DFT results

| Compound | Symmetry | System | Functional | Mean outward NN displacement Δr around the defect [Å] | Maximum change in position of a host atom [Å] |
|---|---|---|---|---|---|
| Ta9VGe6 | Amm2 | neutral Ta vacancy (Vac_Ta) (next to 5 Ge, 8 Ta and 2 V), simulation box of 32 atoms | r²SCAN | 0.023 | 0.352 |
| K2CrOF5 | C2/c | neutral O vacancy (V_O), simulation box of 36 atoms | r²SCAN | 0.241 | 0.241 |
| Y5ScAl4 | P4/mmm | neutral Y antisite on the Al site (Y_Al) (site 2 of 2), simulation box of 40 atoms | r²SCAN | 0.117 | 0.182 |
| ordered Ga0.125Al0.875Sb | Cm | neutral Ga antisite on the Sb site (Ga_Sb) (site 3 of 8), simulation box of 32 atoms | r²SCAN | -0.139 | 0.167 |
| ordered Sn0.25Ge0.75S0.5Se0.5 | Cm | neutral Ge antisite on the Sn site (Ge_Sn) (3-fold site), simulation box of 32 atoms | r²SCAN+rVV10 | -0.083 | 0.102 |
| MgCu3Zn9 | P-1 | neutral Mg-on-Cu antisite (next to 2 Cu and 8 Zn), 26-atom cell | r²SCAN | 0.082 | 0.139 |
| La2PdZnAs2O2 | P-4m2 | neutral La vacancy, 32-atom cell | r²SCAN | 0.277 | 0.284 |
| Pd2CuSn | P4/mmm | neutral Sn vacancy, 32-atom cell | r²SCAN | -0.049 | 0.096 |
| LaYSbTe | R3m | neutral Y vacancy (V_Y), simulation box of 28 atoms | r²SCAN | 0.032 | 0.053 |
| V6Mo5Ir | Immm | neutral vanadium vacancy (Vac_V) (8-fold site), simulation box of 24 atoms | r²SCAN | -0.036 | 0.053 |
| SrBiVO5 | P-1 | neutral V vacancy, 32-atom cell | HSE | -0.398 | 1.656 |
| CsMnCl3 | Pm-3m | neutral Cs vacancy (V_Cs), simulation box of 40 atoms | GGA-PBEsol | 0.036 | 0.052 |